Computed values

CSe₂ (P4₂/mnm, No. 136), at 1 GPa / DFT-LDA (remark: doubtful) / hole mass (harmonic mean over directions): 0.640 m_e
AsN₉ (R-3, No. 148) / r²SCAN+rVV10 / hole mass (harmonic mean over directions): 3.201 m_e
SrCaTi₂N₄ (P4mm, No. 99) / r²SCAN-L / hole mass (harmonic mean over directions): 0.454 m_e
SiO₂ (Cc, No. 9), +1.5% biaxial strain in the (001) plane, other dimensions held / HSE (remark: doubtful) / hole mass (harmonic mean over directions): 2.071 m_e
Li₂Bi₂O₂SSe (P4mm, No. 99) / TASK (remark: doubtful) / hole mass (harmonic mean over directions): 0.818 m_e
LuBiO₄ (I4₁/a, No. 88) / GGA-PBEsol (remark: doubtful) / hole mass (harmonic mean over directions): 2.565 m_e
Hg₃Zn₃S₂Se₄ (P3m1, No. 156) / TASK / hole mass (harmonic mean over directions): 0.346 m_e
ordered GaSe₀.₅S₀.₅ (Cm, No. 8) / r²SCAN+D3(BJ) / hole mass (harmonic mean over directions): 0.362 m_e / shear modulus (Hill average): 16.96 GPa / Young's modulus (Hill average): 42.04 GPa / Poisson's ratio (Hill average): 0.239 / longitudinal speed of sound in a polycrystal: 3.326 km/s